formula; symmetry; system; functional; remark; result
Zr2Fe3Ir; R-3m; (01-15) surface, slab: large; RPBE; -; DFT-RPBE CO adsorption energy -2.232 eV
N1 Zr2 (111); P42/mnm, tetragonal; -; RPBE; -; DFT-RPBE CO adsorption energy -3.05 eV
As1 Zn1 Zr2 (100); P21/m, monoclinic; -; RPBE; -; DFT-RPBE CO adsorption energy -1.355 eV
Mo3 Si4; I4/mmm, tetragonal; -; RPBE; −0.48 eV on another face; DFT-RPBE CO adsorption energy -1.558 eV
B1 Ca1 Ir1 (001); C2/m, monoclinic; slab: large; RPBE; -; DFT-RPBE CO adsorption energy -2.082 eV
BaAuSb; P63/mmc; -; RPBE; -; DFT-RPBE CO adsorption energy -0.20 eV
Ca2 Si1 Zn5; Cmcm, orthorhombic; -; RPBE; -; DFT-RPBE CO adsorption energy -0.77 eV
CdSnBiSb; R3m; (0001) surface; RPBE; relaxed again to a volume 10% larger than its try's; "DFT-RPBE CO adsorption energy -0.01 eV; DFT-RPBE COOH adsorption energy 0.16 eV; E_ads(CO) − E_ads(COOH) (RPBE) -0.17 eV"
Gd1 Ru2 Si2 (001); I4/mmm, tetragonal; slab: large; RPBE; -; DFT-RPBE CO adsorption energy -0.71 eV
PtCd2In; P42/mnm; (111) surface; RPBE; relaxed again to a volume 9% larger than its try's; "DFT-RPBE CO adsorption energy -1.10 eV; DFT-RPBE COOH adsorption energy -0.52 eV; E_ads(CO) − E_ads(COOH) (RPBE) -0.58 eV"
pyrochlore yttrium iridate (111); -; -; RPBE; -; DFT-RPBE CO adsorption energy -2.219 eV
ordered NbW2.5Mo2.5; C2/m, monoclinic; -; RPBE; -; DFT-RPBE CO adsorption energy -1.863 eV